DFT results

Calculations on the band of the Si-O stretch of OH bonded to Si (mixed with the motion of the slab's own bonds; bend of OH bonded to Si; the higher in wavenumber of 2 such; 6 modes per cell) at the reacting site after the step Hf-O-H* + ZrCl4 → Hf-O-ZrCl3* + HCl (earlier: HfCl4 binds at O-H and loses Cl as HCl, then H2O replaces the grafted group's Cl with OH, releasing HCl (three times)) on hydroxylated (101) face of α-cristobalite SiO₂ with 4.9 OH nm⁻² present as single silanols (1.6 nm² surface cell) with rev-vdW-DF2 (remark: such values missed their lab check in r2SCAN+rVV10; the product may have lower forms) yield an ω_harm (intensity-weighted mean) of 951 1/cm.